[HSE12] orthorhombic InGaPSb in Pmm2: theoretical band gap = 0.6 eV
[PBEsol] tetragonal MoFe₃ in I4/mmm (remark: doubtful): elastic constant C12 = 206.9 GPa, elastic constant C13 = 203.4 GPa, elastic constant C33 = 341.0 GPa, elastic constant C44 = 182.8 GPa, largest spin moment on one atom = 0.877 μB, Poisson's ratio (Hill average) = 0.280